First-principles data

With RPBE, we obtain for one adsorbed Au atom on a (111)-oriented Rh substrate compressed by 1.5% along both in-plane directions (remark: the same calculation in r2SCAN+rVV10 missed its lab check on metal adatoms) an energy change on adsorbing an isolated atom on the surface (negative if bound) of -2.415 eV.
With r2SCAN+rVV10, we obtain for a single Ru adatom on graphene under 1.5% of biaxial tension (remark: this method missed its lab check on metal adatoms) an energy change on adsorbing an isolated atom on the surface (negative if bound) of -1.595 eV.
With RPBE, we obtain for one adsorbed Ti atom on a (110)-oriented Ta substrate compressed by 3% along both in-plane directions (remark: the same calculation in r2SCAN+rVV10 missed its lab check on metal adatoms; functionals disagree on its spin) an energy change on adsorbing an isolated atom on the surface (negative if bound) of -4.456 eV.
With r2SCAN+rVV10, we obtain for a single Ru atom adsorbed on Cu(111) with 1/4 of the top-layer Cu atoms replaced by Ru (remark: this method missed its lab check on metal adatoms; a lower site may have been missed; the adatom is metastable, as it's lower once it enters or rearranges the surface; functionals disagree on its spin; the slab's magnetism may be an artefact; the added element's arrangement is assumed) an energy change on adsorbing an isolated atom on the surface (negative if bound) of -4.281 eV.
With PBEsol, we obtain for a single Si adatom on Al(100) (remark: not checked against measurements) an energy change on adsorbing an isolated atom on the surface (negative if bound) of -4.812 eV.
Calculations on a single Ag adatom on bare wurtzite ZnO(10-10) with r2SCAN+rVV10 (remark: this method missed its lab check on metal adatoms) yield an energy change on adsorbing an isolated atom on the surface (negative if bound) of -1.362 eV.
Calculations on a single P atom adsorbed on monolayer 1T-SnS$_{2}$ with HSE06+D3(BJ)//r2SCAN+rVV10 (remark: not checked against measurements) yield an energy change on adsorbing an isolated atom on the surface (negative if bound) of -1.247 eV.
Calculations on a single Ir adatom on Au(111) under 1.5% of biaxial tension with RPBE (remark: the same calculation in r2SCAN+rVV10 missed its lab check on metal adatoms; functionals disagree on its spin) yield an energy change on adsorbing an isolated atom on the surface (negative if bound) of -3.188 eV.
With r2SCAN+rVV10, we obtain for a single Mn adatom on Fe(100) (remark: this method missed its lab check on metal adatoms; functionals disagree on its spin) an energy change on adsorbing an isolated atom on the surface (negative if bound) of -2.666 eV.
With PBEsol, we obtain for a Si adatom on Pt(100) (remark: not checked against measurements) an energy change on adsorbing an isolated atom on the surface (negative if bound) of -7.813 eV.
With PBEsol, we obtain for a single Co adatom on one pseudomorphic layer of Cu grown on Ir(111) (remark: the same calculation in r2SCAN+rVV10 missed its lab check on metal adatoms; the added element's arrangement is assumed) an energy change on adsorbing an isolated atom on the surface (negative if bound) of -3.661 eV.
Calculations on a single Ta adatom on W(110) under 3% of biaxial tension with PBEsol (remark: the same calculation in r2SCAN+rVV10 missed its lab check on metal adatoms) yield an energy change on adsorbing an isolated atom on the surface (negative if bound) of -8.200 eV.